Task: estimate the PET-OMat-S (machine-learned potential) result for Cr2Co5Ni (space group I4/mmm, tetragonal).
Answer: formation energy 0.04 eV per atom

Task: estimate the BEEF-vdW result for Cu2MnSiS4 (space group I-42m, tetragonal).
Answer: net magnetic moment 0.62 μB per atom

Q: What does DFT (LDA) give for Sn at the P position in CaAuP (space group P63/mmc, hexagonal) (substituted fraction x = 1/8)?
A: The computed gap between filled and empty levels is 0.000 eV.

Task: estimate the vdW-DF3-opt1 result for CoIn6Bi2 (space group P-62m, hexagonal).
Answer: density of states within about 0.2 eV of the Fermi level 0.588 states/eV per atom

Task: estimate the DFT (r2SCAN) result for the (110) surface plane of Cs2HgF6 (space group Fm-3m, cubic) (d_slab = 12.8 Å).
Answer: mean distance to the nearest neighbour 2.300 Å, distance between the film's outermost nuclei 12.38 Å and shortest distance between two atoms 1.951 Å

Q: What does DFT (r2SCAN) give for Ge substituting for Ga in LaAuGa2 (space group R-3m) (1 in 16)?
A: The lattice constant a is 4.351 Å, the lattice constant c is 16.24 Å, the mean distance from the doped site to its 10 nearest neighbours is 2.987 Å and the change in volume per atom is -0.058 %.

Q: What does DFT (PBEsol) give for the (010) surface plane of PbSnSTe (space group P21/m, monoclinic) (d_slab = 10.8 Å)?
A: The ionization potential is 4.37 eV.

Q: What does DFT (PBEsol) give for the (0001) surface of Ir2Pt (space group P-3m1) (20.0 Å film)?
A: The density of states within about 0.2 eV of the Fermi level is 1.297 states/eV per atom.